Simulation summary

an O vacancy with added N near the interface of amorphous Al2O3 on amorphous InGa3Zn2O8, 0.3 Å into the amorphous InGa3Zn2O8 from interface 1; hybrid DFT (HSE06) (remark: one site in one model; the glass itself may hold the carrier; the passivant doesn't stay bonded at the defect; a nearby site is lower; a lower state of another sort isn't counted; includes a wider rearrangement of the stack; an unsure charge correction; its depth differs with its charge; this method missed its lab check); Et − Ev (+5/+4), a-InGa3Zn2O8: 0.56 eV
missing O atom with N added, near the boundary of amorphous HfO2 on amorphous InGa3Zn2O8, distance from interface 1 into the amorphous HfO2: 5.8 Å; TASK (remark: one site in one model; a metastable level in HSE06; the defect moves or rebonds away from this site; includes a wider rearrangement of the stack; the same calculation in HSE06 missed its lab check); Et − Ev (+3/+2), a-InGa3Zn2O8: 1.62 eV; Et − Ev (+2/+1), a-InGa3Zn2O8: 2.20 eV; Et − Ev (+1/0), a-InGa3Zn2O8: 1.50 eV